Crystal	Symmetry	System	Functional	Remark	Result
Ga2In2N7Sc3	No. 160	-	PET-MAD-S 1.6 (machine-learned potential)	-	C44 91.58 GPa; isotropic Poisson ratio (VRH) 0.292
AsIrTe	No. 29	(010) facet, t_film = 18.5 Å	TASK	-	E_vac − E_CBM 4.0 eV
Ca2AuGa	Amm2	(010) surface, 8.2 Å film	r2SCAN+SOC	-	work function φ 3.0 eV
Mg2Pd3Sn	C2/m	-	r2SCAN+rVV10+SOC	-	DOS within ~0.4 eV of EF 0.345 states/eV per atom
Rh3Ta	-	(0001)-oriented slab, thickness ~11 Å, Co replacing the outermost Rh atoms	DFT-HSE06	-	total magnetic moment per atom 0.4 μ_B/atom
Ca3Pt4Ga2	C2/m	(010) surface, 6.4 Å film	DFT-HSE06	doubtful: it includes the strain energy of another functional's geometry	E_surf 1.1 J/m^2
RbLiSe	P4/nmm	neutral H interstitial, 24-atom cell, from the pure elements	DFT-PBEsol	-	defect formation enthalpy ΔHf 2.0 eV
N11OSc6Y6	No. 1	dopants far apart	DFT-PBEsol	doubtful: the reference from which the result counts may be unsound	binding energy Eb of the defect pair (negative for attraction) 0.153 eV
rhombohedral CdO3Sn	-	vanadium incorporated on the Sn sublattice, sublattice concentration 1/8	MS1	-	total spin moment ms of the cell 0.999 μ_B; maximum atom-resolved spin moment 0.977 μ_B
Al3Fe6HfZr2	No. 71	-	MACE-MPA-0 (machine-learned potential)	-	polycrystalline shear wave velocity 3.354 km s⁻¹; Debye temperature from elastic wave velocities 460.2 K
Zr6SiSb2	P31m	Nb substituting for Zr (12-fold site), 1 in 18	DFT-r2SCAN	-	DOS within ~0.4 eV of EF 0.669 states/eV per atom
AuH2Li	No. 166	-	DFT-PBEsol	-	mean atomic volume 10 A^3/atom
LiO3Ru	No. 62	(001) facet, t_film = 10.0 Å	DFT-HSE06	doubtful	calculated smallest valence-to-conduction band gap at the same k-point 0.457 eV
MgScY2	No. 99	(110) facet, t_film = 14.9 Å	r2SCAN+D3(BJ)-ATM	-	E_surf 1.1 J/m^2
ordered Li2RhAl0.25Ga0.75	No. 215	-	DFT-r2SCAN	-	mean atomic volume 13 A^3/atom
Ir4Mg8Sr	No. 139	neutral B at an interstitial site (B_i), periodic cell with 52 atoms	DFT-r2SCAN	-	maximum host-atom displacement 0.475 angstrom
SrNbNO2	I4cm	-	MACE-MPA-0+D3(BJ) (machine-learned potential)	-	bulk modulus K 151 GPa
CoFe2	No. 164	(10-10) facet, t_film = 10.3 Å	r2SCAN+rVV10	doubtful: it includes the strain energy of another functional's geometry	E_surf 3.2 J/m^2
A15 Ti3Ir	Pm-3n	Nb substituting for Ti, 1 in 24	DFT-PBEsol	-	ΔE_sub 0.1 eV
Cu3MgNi2	No. 166	-	DFT-PBEsol	-	lowest ω_opt(Γ) (< 0 if imaginary) 100.3 cm^-1
Ca3BPO3	P63/mmc	As substituting for P, 1 in 6	DFT-r2SCAN	-	a-axis length 5.055 angstrom; cell length c 11.91 angstrom; ⟨d⟩ from the doped site to its 8 NNs 3.140 angstrom; change in average atomic volume 0.492 %
CoP2U	No. 129	(100) facet, t_film = 3.6 Å	PBEsol+SOC	-	total magnetic moment per atom 0.4 μ_B/atom
Ni2H	P-3m1	-	HSE12s	-	DOS within ~0.2 eV of EF 0.309 states/eV per atom; spin polarization around the Fermi energy -70.53 %; maximum atom-resolved spin moment 1.056 μ_B
Mo2Ta3W2	No. 2	(010) facet, t_film = 11.9 Å	DFT-PBEsol	-	DOS within ~0.2 eV of EF 0.786 states/eV per atom